Compound  Symmetry  Functional  Remark  Result
Y(0001) on Sc2O3(110) (bixbyite structure)  -  r2SCAN+rVV10  this method failed a lab check: a work of adhesion's change between two substrates  interfacial cleavage energy 1.73 J m-2; work of adhesion W_ad (at most 2γ_metal) 1.73 J m-2; equilibrium wetting angle θ_eq 64.3 degrees
P-3m1 PdTe2(0001) on F-43m ZnTe(110)  -  r2SCAN+rVV10  -  closest atomic contact across the interface 2.71 Å; interface dipole Δ 0.106 eV
Fm-3m Ar(100) on Pnma CsPbBr3(010)  -  r2SCAN+rVV10 with HSE06 band edges  -  band offset VBM(Ar) − VBM(CsPbBr3) -5.08 eV; band offset CBM(Ar) − CBM(CsPbBr3) 3.66 eV
Pm-3m HoTl(110) on Pnma SrTa2O6(001)  -  r2SCAN+rVV10  this method failed a lab check: work of separation  work of separation (WoS) 1.53 J m-2
cubic CaO (100)/tetragonal SnO2 (100) junction  -  r2SCAN+rVV10 with HSE06 band edges  -  band offset VBM(CaO) − VBM(SnO2) 2.58 eV; band offset CBM(CaO) − CBM(SnO2) 5.04 eV
fluorite CaF2 (111)/monoclinic PbTi3O7 (001) junction  -  r2SCAN+rVV10 with HSE06 band edges  -  band offset VBM(CaF2) − VBM(PbTi3O7) -3.42 eV; band offset CBM(CaF2) − CBM(PbTi3O7) 2.78 eV
2D heterostructure MgPSe3/BiTeCl  -  HSE06 with r2SCAN's spin-orbit shift  -  calculated bandgap of BiTeCl 1.54 eV; calculated bandgap of MgPSe3 3.04 eV
Sc3AlO2  P63/mmc  GGA-PBEsol  -  ΔE_f -2.17 eV per atom
paratellurite-type TeO2 (101)–Pt (001) interface  -  r2SCAN+rVV10  -  interfacial distance 2.03 Å
hexagonal ZnO (0001)A/cubic BAs (111)B junction  -  r2SCAN+rVV10 with HSE06 band edges  -  band offset VBM(ZnO) − VBM(BAs) -2.20 eV; band offset CBM(ZnO) − CBM(BAs) -1.44 eV
4H-CdBr2 (0001) [4H polytype]/orthorhombic CsS (010) junction  -  r2SCAN+rVV10 with HSE06 band edges  -  band offset VBM(CdBr2) − VBM(CsS) -3.47 eV; band offset CBM(CdBr2) − CBM(CsS) -2.28 eV
In(101) on LaScO3(001) (orthorhombic perovskite structure)  -  r2SCAN+rVV10  -  interfacial distance 2.46 Å